Simulation summary

Compound & Space group & Case & Method & Remark & Core-level As 3d binding-energy shift (relative to the perfect crystal) [eV] \\
\hline
CuAu-I ordered As2GaIn & P-4m2, tetragonal & Re_Ga, In and Ga in alternate (001) planes (the real alloy is mostly random), charge 0, atom: As with 1 Re at 2.40 Å, 1 Ga at 2.51 Å and 2 In at 2.65 Å, 2.4 Å from the defect & PBEsol ΔSCF on r²SCAN geometries & such values missed their lab check; one k-point can split like atoms by about 0.3 eV & -0.07 \\
zinc-blende GaAs & F-43m & B on Ga's site next to Zn on Ga's site, charge -1, atom: As with 1 B at 2.15 Å, 1 Zn at 2.47 Å and 2 Ga at 2.47 Å, 2.1 Å from the defect & PBEsol ΔSCF on r²SCAN geometries & such values missed their lab check; one k-point can split like atoms by about 0.3 eV & -0.27 \\